| compound | space group | system | theory | remark | result | expt. |
|---|---|---|---|---|---|---|
| Ni7Ge | Fm-3m, cubic | biaxially strained by +3.6% in the (001) plane, cell otherwise fixed | MS1 | - | net magnetization 0.50 μB/atom | - |
| MoV2Nb | C2, monoclinic | - | RPA@r2SCAN | doubtful: it includes the strain energy of another functional's geometry | excess enthalpy over a mechanical mixture of Immm V3Mo and Immm Nb3Mo 48.02 meV/atom | - |
| Zn3ScY2 | P4/mmm, tetragonal | - | DFT-HSE06 | - | volume per atom 21.7 A^3/atom | - |
| ruthenium monosilicide | P21/c, monoclinic | - | DFT-r2SCAN | - | mass density 8.293 g/cm³; mean distance to the closest neighbouring atom 2.416 Å; lattice constant a 4.582 Å; unit cell dimension b 4.629 Å; lattice constant c 5.412 Å; β (conventional cell) 115.7 degrees | RuSi (cubic): density 8.3 g/cm³ (from unit cell size, the other of two cubic modifications, X-ray powder diffraction) |
| Rb2SiGeH6 | Pm, monoclinic | - | DFT-PBEsol | - | calculated VBM–CBM gap 2.05 eV | - |
| Ca2ScAg3 | P4/mmm | - | PET-OMAD-S (machine-learned potential) | - | volume per atom 22.4 A^3/atom | - |
| Cr7Mo | I4/mmm, tetragonal | +1% isotropic strain within the (001) plane | DFT-r2SCAN | - | volume per atom 12.1 A^3/atom | - |
| ZnMgNa2B2N4 | C222, orthorhombic | - | DFT-PBEsol | - | static dielectric constant ε0 8.3 | - |
| IrLaSb | P63/mmc, hexagonal | - | DFT-HSE06 | - | calculated VBM–CBM gap 0.00 eV | - |
| AlCdAsTe | R3m, rhombohedral | - | PET-OMAD-S (machine-learned potential) | - | C44 20.17 GPa; Poisson's ratio from the Hill-averaged bulk and shear moduli 0.308; longitudinal sound speed in the polycrystalline material 4.013 km/s; speed of sound (shear waves, polycrystal) 2.112 km/s; Debye temperature derived from elastic moduli 231.9 K | - |
| AlGaIn2Sb3P | Cm, monoclinic | - | DFT-HSE06 | - | calculated VBM–CBM gap 0.50 eV | - |
| GaIn2N3 | P-3m1, trigonal | uniaxial strain ∥ [0001]: -0.75% | DFT (LDA) | - | volume per atom 11.1 A^3/atom | - |